[DFT (PBE)] La2MgPtGe2 (P3m1): density = 7.28 g/cm³, energy above competing phases = 32 meV/atom, cohesive energy = 4.68 eV/atom, states at Fermi level = 0.13 per eV per atom
[DFT (r2SCAN)] Ba₄Hf₃S₁₀ (I4/mmm): density = 5.28 g/cm³, energy above competing phases = 9 meV/atom, cohesive energy = 5.51 eV/atom